Simulation summary

We ran RPBE on the (10-14) surface of ScTi2GeN2 (space group R-3m) and found that its ΔE_H (RPBE) is 0.18 eV.
When a (001) slab of Mn3Pd5CuPb intermetallic (space group C2/m, No. 12) is calculated with RPBE, the ΔE_H (RPBE) is -0.05 eV.